Computed values

With r2SCAN with HSE06 band edges, we obtain for a W/AlSb(110) Schottky contact (remark: this method failed a lab check: a barrier's change between two contacts on one III–V crystal; this method failed a lab check: a barrier's change between two nitrides or other such compounds on Si or Ge) an n-type Schottky barrier height of 0.84 eV and a p-type Schottky barrier height of 0.73 eV.
Calculations on a film of GdSb(100) on GeS(100) with r2SCAN+rVV10 yield a d_min (film–substrate) of 2.82 Å and an interface dipole of -0.24 eV.
With HSE06 + SOC, we obtain for a Hg0.3125Cd0.25Mg0.4375S/ZnxMg1−xSe (x = 0.5) heterostructure, pseudomorphic on GaAs(001) a conduction band offset ΔEc (positive if lower in Hg0.3125Cd0.25Mg0.4375S) of 1.001 eV, a valence band offset ΔEv (positive if lower in Zn0.5Mg0.5Se) of -0.317 eV, a calculated band gap of Hg0.3125Cd0.25Mg0.4375S of 2.183 eV and a calculated band gap of Zn0.5Mg0.5Se of 2.867 eV.
With r2SCAN+rVV10, we obtain for a film of FePt(001) on YCo5(10-10) a work of separation (WoS) of 4.67 J m⁻², a d_min (film–substrate) of 2.17 Å and a contact potential difference of -0.31 eV.
Calculations on RuAl(110) on SrO(001) (rock salt structure) with r2SCAN+rVV10 yield an interfacial distance of 2.39 Å.
With r2SCAN+rVV10 with HSE06 band edges, we obtain for Sr4P2O(110) covered by SrZn2As2(10-11) a valence band offset ΔEv (positive if lower in Sr4P2O) of 0.47 eV and a conduction band offset ΔEc (positive if lower in Sr4P2O) of -0.35 eV.
With dielectric-dependent PBE0, we obtain for the a-La0.7Sc0.3O1.29N0.14/GaN insulator-semiconductor interface (remark: a learned potential made the glass) a calculated energy gap of the insulator of 3.939 eV.
Calculations on Pnma Ni2Si(100) on I4/mmm Ca2ZnN2(001) with r2SCAN+rVV10 yield a d_min (film–substrate) of 1.83 Å and an interface dipole of 3.62 eV.
Calculations on LiZnN(110) covered by AlAs(110) with r2SCAN+rVV10 with HSE06 band edges yield a valence band offset ΔEv (positive if lower in LiZnN) of 0.33 eV and a conduction band offset ΔEc (positive if lower in LiZnN) of 0.41 eV.
With r2SCAN+rVV10, we obtain for a film of Mo3Si(100) on Ca4Bi2O(001) (remark: this method failed a lab check: work of separation) a work of separation (WoS) of 1.84 J m⁻².
With r2SCAN+rVV10, we obtain for monolayer InSe contacted by CuZn(110) an unrelaxed work of adhesion of 0.470 J m⁻², an interlayer distance of 2.669 Å, a contact work function of 4.875 eV and an E_vac(with sheet) − E_vac(without sheet) of -0.463 eV.
With r2SCAN with HSE06 band edges, we obtain for a Zr5Si3/AlGaN2(000-1) Schottky contact (remark: this method failed its lab check) an n-type Schottky barrier height of 1.73 eV and a p-type Schottky barrier height of 2.46 eV.
With r2SCAN+rVV10 with HSE06 band edges, we obtain for CoAsS(010) with a hexagonal YSi2(10-10) overlayer (remark: this method failed a lab check: a barrier's change between two metals on one substrate) an n-type Schottky barrier height of 0.88 eV and a p-type Schottky barrier height of 0.90 eV.
With r²SCAN, we obtain for antimony impurity on the Si site at an abrupt Si(001)/SiO2 interface (0.84×10¹⁴ atoms/cm²) (remark: a nearly equal site gives another shift; an idealized interface; this method failed its lab check) an E_seg (from bulk Si) of 0.07 eV.
Calculations on hexagonal MoTe2(0001) with a Pb(111) overlayer with r2SCAN+rVV10 with HSE06 band edges (remark: this method failed a lab check: a barrier's change between two metals on one substrate) yield an n-type Schottky barrier height of 0.26 eV and a p-type Schottky barrier height of 0.94 eV.
Calculations on the a-Al0.7Ca0.3O1.35/3C-SiC insulator-semiconductor interface with r2SCAN with hybrid band edges (remark: a learned potential made the glass; this method failed its lab check) yield a conduction-band offset ΔEc (Al0.7Ca0.3O1.35 relative to 3C-SiC) of 2.824 eV and a valence-band offset ΔEv (hole barrier) of 1.827 eV.